First-principles data

Calculations on RbScO₂ (space group #166) (temperature: 300, mass of: Sc, mass: 160.0) with Boltzmann equation in r2SCAN, with Sc's mass set to 160 yield a r2SCAN Boltzmann-transport lattice thermal conductivity κ_lat at room temperature, averaged over x, y and z, with the mass of one element artificially changed of 8.95 W/m·K, a largest eigenvalue of κ_lat (r2SCAN, phonon BTE, T = 300 K, one element's mass altered) of 10.53 W/m·K, a lattice thermal conductivity along the least conductive direction at room temperature (BTE, r2SCAN, one element's atomic mass modified) of 5.80 W/m·K, a lattice thermal conductivity anisotropy κ_max/κ_min at room temperature with one element's mass changed (BTE, r2SCAN) of 1.81, a r2SCAN BTE isotope-pure κ_ph at room temperature, averaged over directions, with one element assigned a different mass of 9.01 W/m·K and a mean phonon Γ/ω at room temperature (r2SCAN BTE, atomic mass of one species altered) of 2.26 %.

With r2SCAN+rVV10, we obtain for Ca₅Al₂Bi₆ (space group #55) an orientationally averaged coefficient of linear thermal expansion α_L at room temperature from fully quasiharmonic r²SCAN calculations of 17.3 ×10⁻⁶ K⁻¹, a fraction of the positive contribution to thermal expansion canceled by modes with negative Grüneisen parameters at room temperature (r2SCAN) of 0.00 % and a (∂T/∂P)_S at room temperature (r2SCAN+vdW) of 10.93 K/GPa.

Calculations on CoNi3Si8 (space group Pm-3m) with DFT-r2SCAN yield a shear modulus G of 86 GPa and a Young's modulus of elasticity of 221 GPa.

With DFT-r2SCAN, we obtain for a (01-13)-oriented GaAl₂P₃ surface (space group #156) (remark: may be polar) a surface energy per unit area of 1.14 J/m².

With DFT-r2SCAN, we obtain for Sc3PdAl3Si2 (space group P-62m) a defect-free London length λ_L calculated with r2SCAN, including the spin-orbit correction if any of 74 nm, a ξ_0 (clean limit, r2SCAN + any SOC correction) of 867 nm, a product λ⟨ω²⟩ of EPC constant and mean square phonon frequency in r2SCAN, with any SOC correction of 327 meV² and an α²F-weighted log-average phonon energy from r2SCAN, including any correction for SOC of 24.5 meV.

Calculations on Hf3ZrO8 (space group P2) with Meep, on r2SCAN with the gap of HSE06 yield an extinction ratio of the wire grid at 193 nm of 1.2 dB and a TM transmittance of the wire-grid polarizer at 193 nm of 86 %.

With DFT-HSE06, we obtain for Ba₂GaGeN (space group #11) a calculated E_g^dir of 0.80 eV.

Calculations on the (031) surface of Nb3C (space group Pmmn) with DFT-r2SCAN yield a surface energy per unit area of 2.52 J/m².

Calculations on Cd₂(SO₄)(OH)₂ (space group #15) with DFT-HSE06 yield an enthalpy of formation of -1.32 eV/atom.

Calculations on the (331) surface of Ni2MnIn (space group Fm-3m) with DFT-r2SCAN yield an E_vac − E_F of 4.28 eV.

Calculations on CsKSe₃ (space group #36) with DFT-r2SCAN yield an ion-clamped dielectric constant (r²SCAN) of 4.93.

Calculations on Pd₃Pt₂ (space group #139) with DFT-r2SCAN yield an enthalpy of formation of -0.03 eV/atom.